r²SCAN with semicore states gives an In atom (bonded to 5 O at 2.07 to 2.32 Å) in non-crystalline InGaZnO4 formed by cooling at 270 kelvin per picosecond (defect-free, quenched sample 6) (remark: such values missed their lab check, which had only other elements; a learned potential made the glass) an indium-115 quadrupolar coupling C_Q of -314 MHz.